Computed values

pristine Ru(0001), reaction TaCl5 → TaCl4* + Cl* at a full inhibitor layer of butanethiol (bound by BuSH → C4H9S* + ½ H2; 5.7 per nm²), 1.57 nm² cell | rev-vdW-DF2//r2SCAN+rVV10 (remark: not checked against measurements; the inhibitors move aside, over an unknown barrier) | adsorbed-product state energy with respect to the isolated reactants 1.19 eV
OH-terminated amorphous SiO2 (4.1 OH nm⁻²), reaction Co(CO)3(NO) → Co(CO)2(NO)* + CO, 1.45 nm² cell | HSE06-D3(BJ)//r2SCAN+rVV10 (remark: not checked against measurements; its electronic state is in doubt; one patch of a glass that a learned potential made; the slab has a lower form) | adsorbed-product state energy with respect to the isolated reactants 0.53 eV | overall reaction energy, separated reactants to separated products 0.65 eV | E_des of the gaseous product 0.12 eV
OH-terminated amorphous Al2O3 (7.2 OH nm⁻²), reaction Si2H6 → SiH2(SiH3)* + H* (with one of the surface's OH pulled off it and onto the Si, so that the unit has no bond to the surface), 1.11 nm² cell | rev-vdW-DF2//r2SCAN+rVV10 (remark: not checked against measurements; a product has no bond to the surface, and might desorb; one patch of a glass that a learned potential made; the slab has a lower form) | adsorbed-product state energy with respect to the isolated reactants -0.20 eV
OH-terminated amorphous HfO2 (6.7 OH nm⁻²), reaction O-H* + Hf(NMe2)4 → O-Hf(NMe2)3* + HNMe2 (Hf(NMe2)4 = tetrakis(dimethylamido)hafnium) at a full inhibitor layer of HCOOH (bound by HCOOH + OH* → CHO2* + H2O; 6.7 per nm²), less one molecule per cell,, 1.19 nm² cell | optB88-vdW//r2SCAN+rVV10 (remark: not checked against measurements; one patch of a glass that a learned potential made; other bonds change too; the inhibitors move aside, over an unknown barrier) | adsorbed-product state energy with respect to the isolated reactants -1.46 eV | overall reaction energy, separated reactants to separated products -0.94 eV
pristine TiN(100), reaction RuCpEt(CO)2 → Ru(C5H5)Et(CO)* + CO* (RuCpEt(CO)2 = dicarbonyl(cyclopentadienyl)(ethyl)ruthenium) at a full inhibitor layer of acetylacetone (enol) (bound by Hacac → C5H7O2* + ½ H2; 3.4 per nm²), less one molecule per cell,, 1.78 nm² cell | r2SCAN+rVV10 (remark: not checked against measurements; its electronic state is in doubt) | adsorbed-product state energy with respect to the isolated reactants 0.80 eV
amorphous MoO3, OH coverage 4.1 nm⁻² (native MoOx model), reaction [C4H9O3P]H* + MoCl5 → [C4H9O3P]MoCl4* + HCl at a full inhibitor layer of butylphosphonic acid (bound by BuPO3H2 + OH* → PC4H10O3* + H2O; 3.4 per nm²), less one molecule per cell,, 1.46 nm² cell | r2SCAN+rVV10 (remark: not checked against measurements; a chelated product may be lower; one patch of a glass that a learned potential made; the reference layer relaxed to a lower form) | overall reaction energy, separated reactants to separated products 0.39 eV
Si(100)-(2×1), with one H on each dimer atom, carrying the product of Si-H* + Ru(cymene)(chd) → Si-Ru(cymene)(chd·H)*, reaction Ru(cymene)(chd·H)* + H2 → Ru(chd·H)(H2)* + cymene (with further changes of bonds), 1.18 nm² cell | r2SCAN+rVV10 (remark: not checked against measurements; other bonds change too; the gaseous product is hardly bound there; the precursor's own reaction is doubtful) | adsorbed-product state energy with respect to the isolated reactants 0.17 eV
pristine Co(0001), reaction MoCl5 → MoCl4* + Cl* at a full inhibitor layer of ethanol (bound by EtOH → C2H5O* + ½ H2; 5.4 per nm²), 1.47 nm² cell | optB88-vdW//r2SCAN+rVV10 (remark: not checked against measurements; a product has no bond to the surface, and might desorb) | adsorbed-product state energy with respect to the isolated reactants -1.59 eV
bare cubic-phase TaN(100) with a distortion, reaction SiMe2(NMe2)2 → SiMe2(NMe2)* + NMe2* (SiMe2(NMe2)2 = bis(dimethylamino)dimethylsilane), 1.54 nm² cell | optB88-vdW//r2SCAN+rVV10 (remark: not checked against measurements; a structure isn't fully relaxed; its electronic state is in doubt; the ideal slab's distortion is peculiar to this cell) | adsorbed-product state energy with respect to the isolated reactants -2.20 eV
amorphous Si2N2O functionalized with NH2 at 1.7/nm², OH at 3.4/nm² and NH at 3.4/nm², reaction Mo(PhEt)2 → Mo(PhEt)* + PhEt (Mo(PhEt)2 = bis(ethylbenzene)molybdenum), 1.18 nm² cell | rev-vdW-DF2//r2SCAN+rVV10 (remark: not checked against measurements; a structure isn't fully relaxed; its edge-sharing tetrahedra may be unusually reactive; one patch of a glass that a learned potential made; the slab has a lower form) | overall reaction energy, separated reactants to separated products 1.59 eV
pristine Cu(111), reaction CoCp(CO)2 → Co(C5H5)(CO)* + CO* (CoCp(CO)2 = dicarbonyl(cyclopentadienyl)cobalt) at a full inhibitor layer of aniline (bound by aniline → C6H6N* + ½ H2; 5.4 per nm²), less one molecule per cell,, 1.48 nm² cell | optB88-vdW//r2SCAN+rVV10 (remark: not checked against measurements) | adsorbed-product state energy with respect to the isolated reactants 1.65 eV
wurtzite-type CoO(0001) surface with a bridging OH coverage of 5.7 nm⁻² (model of the native oxide of Co), reaction Ru(tmm)(CO)3 → C7H5O3Ru* + H* (by C-H scission, and then H2O leaves to the gas; Ru(tmm)(CO)3 = tricarbonyl(trimethylenemethane)ruthenium) at a full inhibitor layer of aniline (bound by aniline + OH* → C6H6N* + H2O; 3.6 per nm²), less one molecule per cell,, 1.40 nm² cell | r2SCAN+rVV10 (remark: not checked against measurements; other bonds change too) | adsorbed-product state energy with respect to the isolated reactants 0.43 eV | overall reaction energy, separated reactants to separated products 1.07 eV
pristine W(110), reaction Hf(NMe2)4 → C8H23HfN4* + H* (by C-H scission; Hf(NMe2)4 = tetrakis(dimethylamido)hafnium) at a full inhibitor layer of (tert-butyl)(dimethylamino)dimethylsilane (bound by SiMe2(tBu)(NMe2) → SiC8H20N* + ½ H2; 2.0 per nm²), less one molecule per cell,, 1.48 nm² cell | rev-vdW-DF2//r2SCAN+rVV10 (remark: not checked against measurements) | adsorbed-product state energy with respect to the isolated reactants -2.04 eV
disordered RuO2/Ru(0001) with 3.8 OH nm⁻², a stand-in for ruthenium's native oxide, reaction C2H3O2* → C2H3O* + O* at a full inhibitor layer of acetic acid (bound by AcOH + OH* → C2H3O2* + H2O; 3.8 per nm²), 1.57 nm² cell | rev-vdW-DF2//r2SCAN+rVV10 (remark: r2SCAN+rVV10 missed its lab check on layers' densities and losses; its electronic state is in doubt; one patch of a glass that a learned potential made; the products may lie far above their lowest places) | ΔE_r (products adsorbed on the surface) 1.51 eV
pristine Pt(111), reaction C4H7O* → C4H6O + H* at a full inhibitor layer of butanal (bound by butanal → C4H7O* + ½ H2; 5.4 per nm²), 1.67 nm² cell | optB88-vdW//r2SCAN+rVV10 (remark: r2SCAN+rVV10 missed its lab check on layers' densities and losses; other bonds change too; the reference surface relaxed to a lower form) | overall reaction energy to the desorbed, non-interacting products 2.08 eV | E_des of the gaseous product 1.61 eV